[LDA] ordered Cd₀.₈Zn₀.₂Se in R3m: calculated VBM–CBM gap = 0.29 eV
[r²SCAN+SOC] ordered Hf₀.₈Zr₀.₂C in I4/mmm, neutral H interstitial, cell size N_atoms = 50: electronic density of states near the Fermi level (within about 0.4 eV) = 0.116 states/eV per atom
[PBEsol] YGaAl6N8 in P-42m, neutral Cu interstitial, 32-atom cell, from the pure elements: E_f = 5.16 eV
[optPBE-vdW] tetragonal barium tungsten oxide: calculated width of the largest electronic gap close to EF = 4.770 eV, calculated energy of the lowest unoccupied state relative to the highest occupied state = 4.770 eV
[r²SCAN] GaPdRhTi in I4̄m2, neutral Ti antisite on the Ga site, cell size N_atoms = 32: average nearest-neighbor outward relaxation at the defect site = 0.009 Å, max. displacement of host atoms = 0.042 Å
[HSE06] Ga₂V₃ in P4/mbm, (100) slab, film thickness 13.0 Å: electronic density of states near the Fermi level (within about 0.2 eV) = 0.460 states/eV per atom
[HSE06] GaS₈Ti₂V₂ in Imm2, (110) slab, film thickness 4.8 Å: largest local magnetic moment (spin contribution) = 2.027 μ_B
[PBEsol] ordered Na₀.₂₅Li₀.₇₅O in Cm: formation enthalpy = -1.31 eV/atom
[PBEsol] N₂Ti₄Zn in Cmcm, neutral Ti antisite on the Zn site, cell size N_atoms = 42: electronic density of states near the Fermi level (within about 0.4 eV) = 0.519 states/eV per atom
[PBEsol] uranium disilicide in I4₁/amd, (100) slab, film thickness 3.8 Å: work function Φ = 3.58 eV [measured: USi2 (phase not stated): work function = 3 eV (thermionic emission)]
[r²SCAN] MgRh₄Sc in F4̄3m, Cd substitutional on Mg, 1 of 4 replaced: electronic density of states near the Fermi level (within about 0.4 eV) = 0.831 states/eV per atom
[sX-LDA] Ca₂O₃Sr in P3̄m1, (101̄0) slab, film thickness 6.0 Å: calculated direct band gap = 1.524 eV